According to r2SCAN, Sn₂ZnSr₅N₂ (P4/mmm, no. 123) has a mass per unit volume of 4.85 g/cm³, a signed distance to the hull of all other phases (positive above) of 37 meV/atom, an E_coh per atom of 3.38 eV per atom and a DOS at the Fermi level of 0.28 per eV per atom.
According to r2SCAN, Al3V3O8 (R3m) has a formation energy of -2.91 eV per atom.
According to r2SCAN+rVV10, TlAsO₄ (Cmcm, no. 63) has a magnetization M of 0.00 μ_B/atom.
At the HSE06+D3 level, SnIn₅Sb₃Te (P1, no. 1) shows an average volume per atom of 33.9 Å^3/atom.
According to HSE06, Al₂BeSiP₄ (I4̄, no. 82) has an average volume per atom of 18.5 Å^3/atom.
At the r2SCAN+D4 level, LuI₂ (P3̄m1, no. 164) shows a modulus of rigidity (G) of 10 GPa and a tensile modulus of 26 GPa.
At the r2SCAN+rVV10 level, PtBaRa (P3m1, no. 156) shows an energy barrier for interlayer sliding of 0.78 meV/Å^2 and an interlayer slip barrier (harder-to-shear interface if there are two) of 0.78 meV/Å^2.
According to r2SCAN, Al₂Ga₆ZnTi₃ (P4/mmm, no. 123) has a mass per unit volume of 6.23 g/cm³, a signed distance to the hull of all other phases (positive above) of 47 meV/atom, an E_coh per atom of 3.69 eV per atom and a DOS at the Fermi level of 0.42 per eV per atom.
According to r2SCAN, Ta11ReGe24 (C222) has a B0 of 166 GPa.
At the PBEsol level, the (001) surface of Y3GeC (Pnma) shows a specific surface energy of 1.23 J/m².
At the r2SCAN level, fluorite-type MgF₂ shows a modulus of rigidity (G) of 40 GPa and a tensile modulus of 108 GPa. In the lab, MgF2 (P42/mnm) shows a shear modulus of 54.5 GPa (polycrystal) and a Young's modulus of 137 GPa.
At the r2SCAN+rVV10 level, the (0001) surface of Ga2O3 (P-3m1) shows a semilocal IP of 8.68 eV and an electron affinity χ from a semilocal functional of 7.25 eV. In the lab, Ga2O3 (C2/m) shows an electron affinity of 4 eV (approximate).
According to HSEsol, Sc₂Mg₃GeS₄ (Cm, no. 8) has a calculated min. direct gap of 1.12 eV, a calculated energy gap including spin-orbit interaction of 1.00 eV, a mass per unit volume of 3.30 g/cm³ and a signed distance to the hull of all other phases (positive above) of 96 meV/atom.
According to the study of adsorption in HSE06 (starting from r2SCAN+rVV10's structures), the (100) facet of GaCuSiTe₂Se₂ (C2, no. 5) (slab: large) has a CO adsorption energy (HSE06) of -0.56 eV.
According to RPBE, the (0001) facet of Ta₃MnS₆ (P6₃22, no. 182) (slab: large) has an Ead of H using RPBE of -0.16 eV.
According to r2SCAN, LaBiO3 (C2/m) has a magnetization M of 0.00 μ_B/atom.
According to r2SCAN, Hg₂Ru₂Ta₃ (I4/mmm, no. 139) has a magnetization M of 0.00 μ_B/atom.
At the r2SCAN+U level, Mo₈Al₇MgO₂₄ (P1, no. 1) shows a modulus of rigidity (G) of 60 GPa and a tensile modulus of 155 GPa.
According to r2SCAN, Ni₂GeTe (R3m, no. 160) (remark: the magnetic order is undecided) has a magnetization M of 0.02 μ_B/atom.
At the r2SCAN+U level, FeCsSi₂O₆ (P1, no. 1) shows a formation energy of -2.67 eV per atom.
At the r2SCAN+rVV10 level, the (0001) surface of Ir2Si3Se3 (R-3) shows a specific surface energy of 1.15 J/m².
According to r2SCAN, TiHf₅C₆ (P4/mmm, no. 123) has a B0 of 245 GPa.
According to r2SCAN, CsCl-type RuSi (Pm-3m) has a magnetization M of 0.00 μ_B/atom.
At the r2SCAN level, Ni₁₂Nd₂P₇ (P6̄, no. 174) (remark: 4f moments left out) shows a magnetization M of 0.00 μ_B/atom.
At the r2SCAN level, RuLa₄ (I4₁/amd, no. 141) shows a B0 of 31 GPa.
At the r2SCAN level, Ba2La5As3S4 (R-3m) shows a B0 of 65 GPa.
According to an optimally tuned hybrid (PBE-based, with a spin-orbit correction), In₃Sc₅Mg₄S₁₆ (P2, no. 3) has a calculated energy difference ΔEg between the smallest direct and fundamental band gaps using the optimally tuned (OT) hybrid of 0.00 eV.
According to r2SCAN, orthorhombic perovskite CuNdO₃ has a mass per unit volume of 7.53 g/cm³ and a signed distance to the hull of all other phases (positive above) of -7 meV/atom.
According to r2SCAN, La₂Ba₃Si₃O₁₂ (Ia3̄d, no. 230) has a mass per unit volume of 5.20 g/cm³, a signed distance to the hull of all other phases (positive above) of 118 meV/atom and an E_coh per atom of 6.39 eV per atom.
At the r2SCAN+U, scaled to measurement level, CaSiF₆ (R3̄, no. 148) (ion: Mn2+) shows a Mn²⁺ emission energy (r2SCAN+U) of 2.51 eV.
According to r2SCAN, Ba₃BeO₅ (Pmma, no. 51) has an average volume per atom of 17.3 Å^3/atom.
According to r2SCAN+rVV10, VS₂ (R3, no. 146) has a calculated energy band gap of 0.00 eV.